DFT results

Calculations on BaAu2SnS4 (C2221) with r²SCAN+rVV10 yield a hole eff. mass (c direction) of 0.35 m0, a mh* along b of 0.52 m0 and a hole effective mass along [100] of 0.99 m0. Calculations on K3LaAc2S6 (C2/m) with r²SCAN+rVV10 yield a mh* along b of 3.0 m0, a hole effective mass mh* at 24° to the [101] axis of 3.1 m0 and a hole effective mass mh* at 18° to the [10−1] axis of 5.8 m0. Calculations on Mn2F7 (C2/c) with r²SCAN+U+rVV10 yield a hole effective mass mh* at 22° to the [101] axis of 0.39 m0. With r²SCAN+U, we obtain for CrTiO4 (C2/m) a mh* along b of 3.6 m0, an effective mass of holes at 2° to the bc-plane normal of 3.6 m0 and a hole band mass in a direction inclined at 2° to [001] of 11 m0. With r²SCAN, we obtain for PtGeO4 (P2/m) a hole effective mass mh* at 4° to the [10−1] axis of 0.97 m0, a mh* along b of 2.0 m0 and a hole effective mass mh* at 5° to the [101] axis of 2.2 m0. Calculations on Li3Rh2IrO6 (C2/m) with r²SCAN yield a hole effective mass mh* at 13° to the [10−1] axis of 6.0 m0, a mh* along b of 12 m0 and a hole effective mass mh* at 17° to the [101] axis of 13 m0. Calculations on SnAs4Te7 (P-3m1) with r²SCAN+rVV10 yield a mh (∥ ab) of 0.23 m0 and a hole eff. mass (c direction) of 0.17 m0. Calculations on Li3InH6 (P21/c) with r²SCAN yield a hole band mass in a direction inclined at 14° to [001] of 1.4 m0, a mh* along b of 2.7 m0 and an effective mass of holes at 14° to the bc-plane normal of 3.0 m0. Calculations on C23H14O (P-1) with r²SCAN+rVV10 yield a hole effective mass along [100] of 3.9 m0. Calculations on CaGe3S4 (Pm) with r²SCAN+rVV10 yield a mh* along b of 0.33 m0, an effective mass of holes at 11° to the bc-plane normal of 0.53 m0 and a hole band mass in a direction inclined at 11° to [001] of 1.6 m0. Calculations on BaPdF4 (Fddd) with r²SCAN yield a hole eff. mass (c direction) of 7.6 m0, a hole effective mass along [100] of 18 m0 and a mh* along b of 29 m0. Calculations on Rb6H5Cl (C2/m) with r²SCAN+rVV10 yield a hole effective mass at 13 degrees from the direction perpendicular to the ab plane of 1.4 m0, a valence-band hole effective mass at an angle of 13° to a of 2.3 m0 and a mh* along b of 4.0 m0. With r²SCAN+rVV10, we obtain for Gd(OH)2Cl (Pnma) a hole eff. mass (c direction) of 0.94 m0, a mh* along b of 3.2 m0 and a hole effective mass along [100] of 4.4 m0. With r²SCAN+U+rVV10, we obtain for Cs3Cr2Br9 (P6_3/mmc) a mh (∥ ab) of 3.0 m0 and a hole eff. mass (c direction) of 6.6 m0. With r²SCAN, we obtain for LiScZrS4 (Imma) a mh* along b of 0.92 m0, a hole eff. mass (c direction) of 0.99 m0 and a hole effective mass along [100] of 1.1 m0. Calculations on KAcO2 (R-3m) with r²SCAN yield a mh (∥ ab) of 1.5 m0 and a hole eff. mass (c direction) of 6.6 m0.